trigonal BaBi₂O₆ (P3̄1m) / DFT (PBEsol) / Hill-averaged shear modulus GH: 30.75 GPa / Young's modulus (Voigt–Reuss–Hill average): 81.13 GPa / stiffness matrix element C11: 154.3 GPa / stiffness matrix element C12: 83.99 GPa / stiffness matrix element C13: 44.10 GPa
NiW (Pm-3m) / DFT (PBEsol) / density of states within about 0.2 eV of the Fermi energy: 1.402 states/eV per atom / average band velocity magnitude at EF: 3.278 10⁵ m/s
rhombohedral W₃Ru₂ (R3̄m) / MACE-MPA-0 (machine-learned potential) (remark: doubtful: the cell is unstable against strain in DFT) / stiffness matrix element C11: 317.3 GPa / stiffness matrix element C12: 258.4 GPa / stiffness matrix element C13: 202.4 GPa / stiffness matrix element C33: 418.4 GPa / stiffness matrix element C44: -110.5 GPa
Cd₂SeTe, freestanding sheet / DFT (PBEsol) / work function Φ: 4.70 eV
monoclinic CoFe₃PtNi (Pm) / DFT (PBEsol) / calculated band gap Eg: 0.00 eV
orthorhombic Ir₃Co₄ (Immm) / DFT (r2SCAN) / magnetization M: 1.46 μ_B/atom
orthorhombic MgIrRuFeC (Pmmm) / r2SCAN+rVV10 (remark: not the ground state) / cell volume per atom: 12.7 Å^3/atom
rhombohedral KGdSSe (R3m), at the lattice parameters of KLaSSe / DFT (PBEsol) / magnetization M: 1.75 μ_B/atom